{"formula": "AlZr₃", "sg": "P6̄m2, no. 187", "xc": "WC", "near-Fermi-level density of states (DOS, window half-width ≈ 0.2 eV) [states/eV per atom]": 1.160, "average vF [10⁵ m/s]": 2.812}
{"formula": "Ga₃AlP₂Sb₂", "sg": "R3m, no. 160", "xc": "PBEsol", "isotropic shear modulus μ (Hill approximation) [GPa]": 34.59, "Young's modulus (Voigt–Reuss–Hill average) [GPa]": 87.72, "C11 [GPa]": 110.7, "C12 [GPa]": 41.73, "C13 [GPa]": 32.69, "C33 [GPa]": 131.8}
{"formula": "ordered Ta₀.₅Nb₀.₅Au", "sg": "P4/mmm, no. 123", "xc": "PBEsol", "cell volume per atom [Å³/atom]": 17.0}
{"formula": "Ru₂IrNi₂Al₅", "sg": "P4mm, no. 99", "case": "-3% [100] uniaxial strain", "xc": "r2SCAN", "total EPC strength λ": 0.267, "electron mean free path λ (300 K) [nm]": 12.29}